First-principles data

compound	space group	system	method	result
NiSn4	Fmmm, no. 69	-	DFT (LDA)	D(E) averaged from about 0.4 eV below to about 0.4 eV above E_F 0.455 states/eV per atom
MgSnPbAs2	Cm, no. 8	-	HSE12s	D(E) averaged from about 0.4 eV below to about 0.4 eV above E_F 0.209 states/eV per atom; E_mix (ref. MgSn2As2 and MgPb2As2, both R-3m) 3.714 meV atom⁻¹
Zr3Sc3Ru2Au4	I4/mmm, no. 139	-	hybrid DFT (HSE06)	D(E) averaged from about 0.4 eV below to about 0.4 eV above E_F 0.523 states/eV per atom
SrCaN2H	P-1	-	BEEF-vdW	D(E) averaged from about 0.4 eV below to about 0.4 eV above E_F 0.407 states/eV per atom; E_mix (ref. Sr2N2H and Ca2N2H, both C2/c) 9.978 meV atom⁻¹
Sc4Zr2Pd5Pt	C2/m, no. 12	-	WC	D(E) averaged from about 0.4 eV below to about 0.4 eV above E_F 0.610 states/eV per atom
ZrAuGaSn	P-1, no. 2	-	DFT-PBEsol	D(E) averaged from about 0.4 eV below to about 0.4 eV above E_F 0.438 states/eV per atom
MgHfCuIn	Imm2	-	DFT (r2SCAN)	D(E) averaged from about 0.4 eV below to about 0.4 eV above E_F 0.346 states/eV per atom; highest Γ-point phonon frequency of the simulation cell 254.7 cm⁻¹
Ta2NiAl3	P63/mmc, no. 194	-	DFT-PBEsol	D(E) averaged from about 0.4 eV below to about 0.4 eV above E_F 0.448 states/eV per atom; arithmetic mean of the Voigt and Reuss shear moduli 125.3 GPa; E_VRH 305.1 GPa; C11 340.4 GPa; C12 81.15 GPa; C13 104.0 GPa
YAg2In	I4/mmm, no. 139	-	DFT (r2SCAN)	D(E) averaged from about 0.4 eV below to about 0.4 eV above E_F 0.336 states/eV per atom
Ti4S5Te3	P3m1, no. 156	fixed Sn4S5Te3 cell	rVV10	D(E) averaged from about 0.4 eV below to about 0.4 eV above E_F 0.768 states/eV per atom
TiNbMoAl	P4mm	-	GAM	D(E) averaged from about 0.4 eV below to about 0.4 eV above E_F 0.596 states/eV per atom
Sn4Te4SeS	P2/m, no. 10	-	rVV10	D(E) averaged from about 0.4 eV below to about 0.4 eV above E_F 0.522 states/eV per atom; arithmetic mean of the Voigt and Reuss shear moduli 7.68 GPa; E_VRH 21.58 GPa; highest Γ-point phonon frequency of the simulation cell 155.6 cm⁻¹; E_mix (ref. Sn2Te2Se and Sn2Te2S, both R-3m) 1.616 meV atom⁻¹; polycrystalline Poisson's ratio ν (Hill average) 0.405
FeIr3	P4/mmm, no. 123	+2.25% (001) biaxial strain	hybrid DFT (HSE06)	D(E) averaged from about 0.4 eV below to about 0.4 eV above E_F 0.711 states/eV per atom; highest Γ-point phonon frequency of the simulation cell 212.9 cm⁻¹; largest atomic spin magnetic moment 3.689 Bohr magnetons; total energy per atom referenced to zero strain 17.43 meV atom⁻¹; avg. in-plane stress (+ = tension) 8.960 GPa
BaPdZnGa	Cm, no. 8	-	DFT (LDA)	D(E) averaged from about 0.4 eV below to about 0.4 eV above E_F 0.608 states/eV per atom
ZrAu4	I4/m, no. 87	-	DFT-PBEsol	D(E) averaged from about 0.4 eV below to about 0.4 eV above E_F 0.425 states/eV per atom; highest Γ-point phonon frequency of the simulation cell 187.7 cm⁻¹
W2ZnO4	Fd-3m	-	AM05	D(E) averaged from about 0.4 eV below to about 0.4 eV above E_F 0.392 states/eV per atom
Ba2IrAgN	P4/mmm, no. 123	-	r2SCAN-L	D(E) averaged from about 0.4 eV below to about 0.4 eV above E_F 0.400 states/eV per atom
Fe8SbAs2P	Imm2, no. 44	-	PBEsol+SOC	D(E) averaged from about 0.4 eV below to about 0.4 eV above E_F 0.972 states/eV per atom; largest atomic spin magnetic moment 2.405 Bohr magnetons; maximum magnitude of the site-projected orbital moment 0.085 Bohr magnetons; E_mix (ref. Fe4SbAs and Fe4AsP, both Imma) 34.45 meV atom⁻¹
MnAl12	Im-3, no. 204	-	MGGAC	D(E) averaged from about 0.4 eV below to about 0.4 eV above E_F 0.230 states/eV per atom
Lu2InSn3O6	C2/m, no. 12	-1% (010) biaxial strain	HSEsol+SOC	D(E) averaged from about 0.4 eV below to about 0.4 eV above E_F 0.111 states/eV per atom; total energy per atom referenced to zero strain 2.383 meV atom⁻¹; avg. in-plane stress (+ = tension) -2.448 GPa
BaSr3Cd4In4	Pm, no. 6	-	DFT-PBEsol	D(E) averaged from about 0.4 eV below to about 0.4 eV above E_F 0.532 states/eV per atom; arithmetic mean of the Voigt and Reuss shear moduli 23.09 GPa; E_VRH 57.85 GPa; polycrystalline Poisson's ratio ν (Hill average) 0.253; polycrystalline longitudinal sound velocity 3.338 km/s; speed of sound (shear waves, polycrystal) 1.919 km/s
Sc6Si2TeSe3	C2, no. 5	-	r2SCAN+SOC	D(E) averaged from about 0.4 eV below to about 0.4 eV above E_F 0.362 states/eV per atom; E_mix (ref. Sc3SiSe2 and Sc3SiTe2, both Immm) 13.17 meV atom⁻¹
hexagonal MoP	-	-	PBEsol+SOC	D(E) averaged from about 0.4 eV below to about 0.4 eV above E_F 0.416 states/eV per atom
Pd3Pt3Ag2	C2/m, no. 12	-	DFT (r2SCAN)	D(E) averaged from about 0.4 eV below to about 0.4 eV above E_F 0.901 states/eV per atom; highest Γ-point phonon frequency of the simulation cell 219.5 cm⁻¹
Rh4IrPtCu6	Cm, no. 8	-	hybrid DFT (HSE06)	D(E) averaged from about 0.4 eV below to about 0.4 eV above E_F 0.638 states/eV per atom
CrB2	P63/mmc	-	DFT-PBEsol	D(E) averaged from about 0.4 eV below to about 0.4 eV above E_F 0.377 states/eV per atom
Be2Ru	P63/mmc	-	PBEsol+SOC	D(E) averaged from about 0.4 eV below to about 0.4 eV above E_F 0.626 states/eV per atom
Nb2Ni3RhAl6	I4mm, no. 107	5 GPa	SG4	D(E) averaged from about 0.4 eV below to about 0.4 eV above E_F 0.467 states/eV per atom
AlB2	P6/mmm	-	DFT (r2SCAN)	D(E) averaged from about 0.4 eV below to about 0.4 eV above E_F 0.121 states/eV per atom; highest Γ-point phonon frequency of the simulation cell 999.0 cm⁻¹
Pd3AlGa2O6	C2/m, no. 12	-	DFT (r2SCAN)	D(E) averaged from about 0.4 eV below to about 0.4 eV above E_F 0.139 states/eV per atom; highest Γ-point phonon frequency of the simulation cell 739.4 cm⁻¹; E_mix (ref. PdGaO2 and PdAlO2, both R-3m) 4.248 meV atom⁻¹
ZrNb2N3	P4/nmm, no. 129	-	r2SCAN+SOC	D(E) averaged from about 0.4 eV below to about 0.4 eV above E_F 0.396 states/eV per atom
ZrSnPt3Se10	P3m1, no. 156	1.5 GPa	DFT (LDA)	D(E) averaged from about 0.4 eV below to about 0.4 eV above E_F 0.219 states/eV per atom